Calculated properties

Within GGA-PBEsol, ordered Zr0.5Ti0.5O2 (No. 115) (under an applied pressure of 2 GPa) is found to have a volumetric change of -1.105 %.

Bi1 Cu1 O1 Se1 (No. 129) (under an applied pressure of 8 GPa) was studied in GGA-PBE, where its volumetric change equals -8.280 %.

Within GGA-PBEsol, FeCo2 (P-6m2) (at 4 GPa) (remark: doubtful: the cells may be in different spin or electronic states, so their differences needn't come from the stated change) is found to have a volumetric change of -4.025 %.

Within GGA-PBE, alpha-quartz silica (under an applied pressure of 5 GPa) is found to have a volumetric change of -10.94 %.

Within DFT-LDA, Hf2 Ni1 Ru1 Si2 (No. 166) (under an applied pressure of 6 GPa) is found to have a volumetric change of -3.474 %.

Within GGA-PBE, C1 In1 Sn1 V1 (No. 156) (under an applied pressure of 2 GPa) is found to have a volumetric change of -3.434 %.

Hf1 O6 Sr2 Ti1 (No. 123) (under an applied pressure of 5 GPa) was studied in GGA-PBEsol, where its volumetric change equals -2.609 %.

Within GGA-PBEsol, Al2 Fe1 La3 O9 (No. 123) (under an applied pressure of 8 GPa) is found to have a volumetric change of -3.557 %.

Within GGA-PBEsol, C1 Ge4 Si3 Sn2 (No. 160) (under an applied pressure of 2 GPa) is found to have a volumetric change of -2.407 %.

Within GGA-PBE, K2 Nb1 O6 Ta1 (No. 123) (under an applied pressure of 10 GPa) is found to have a volumetric change of -4.795 %.

Within GGA-PBEsol, Ga5AlN5P (P3m1) (at 16 GPa) is found to have a volumetric change of -8.134 %.

Hf2 K1 La1 O6 (No. 123) (under an applied pressure of 3 GPa) was studied in GGA-PBEsol, where its volumetric change equals -1.605 %.

As1 Mg1 Na1 (No. 129) (under an applied pressure of 0.5 GPa) was studied in GGA-PBEsol, where its volumetric change equals -1.349 %.

Within GGA-PBE, RhNiAl2 (P4/mmm) (at 6 GPa) is found to have a volumetric change of -3.135 %.

Within PBE+D3(BJ), WReSe4 (P-6m2) (at 2 GPa) is found to have a volumetric change of -3.809 %.

Cr2 K1 La1 O6 (No. 123) (under an applied pressure of 4 GPa) was studied in GGA-PBE, where its volumetric change equals -2.155 %.

T′-La2PdO4 (under an applied pressure of 6 GPa) was studied in r²SCAN, where its volumetric change equals -4.013 %.

Cu2 Mg1 O4 Si1 (No. 164) (under an applied pressure of 2 GPa) was studied in GGA-PBE, where its volumetric change equals -1.599 %.

Within GGA-PBEsol, Ta3WC4 (R-3m) (at 20 GPa) is found to have a volumetric change of -4.904 %.

Mo1 S1 Se3 V1 (No. 156) (under an applied pressure of 3 GPa) was studied in PBE+D3(BJ), where its volumetric change equals -5.127 %.

Mo2SeTe3 (P3m1) (at 2 GPa) was studied in rev-vdW-DF2, where its volumetric change equals -4.239 %.

Within GGA-PBEsol, tungsten digermanide (WGe2) (No. 139) (under an applied pressure of 3 GPa) is found to have a volumetric change of -1.503 %.

Within GGA-PBE, Fe5 Sc1 (No. 191) (under an applied pressure of 4 GPa) is found to have a volumetric change of -2.648 %.

Within GGA-PBEsol, V2FeAu (P4/mmm) (at 12 GPa) is found to have a volumetric change of -5.265 %.

Lu1 Nb1 O2 Se2 (No. 115) (under an applied pressure of 4 GPa) was studied in DFT-LDA, where its volumetric change equals -5.435 %.

Within PBE+D3(BJ), Cd1 O2 Sn1 (No. 99) (under an applied pressure of 2 GPa) is found to have a volumetric change of -5.548 %.

Within rev-vdW-DF2, ordered Ge0.5Si0.5C (No. 187) (under an applied pressure of 8 GPa) is found to have a volumetric change of -15.06 %.

Al2 Ga1 In1 N4 (No. 82) (under an applied pressure of 5 GPa) was studied in GGA-PBEsol, where its volumetric change equals -2.599 %.

Within rev-vdW-DF2, hexagonal GST (under an applied pressure of 4.5 GPa) is found to have a volumetric change of -8.460 %.

Within rev-vdW-DF2, C1 Se1 Si2 Te5 (No. 156) (under an applied pressure of 2 GPa) is found to have a volumetric change of -4.219 %.

niobium phosphide (NbP) (No. 109) (under an applied pressure of 5 GPa) was studied in GGA-PBEsol, where its volumetric change equals -2.369 %.

alpha-tantalum hemicarbide (No. 164) (under an applied pressure of 20 GPa) was studied in GGA-PBE, where its volumetric change equals -6.481 %.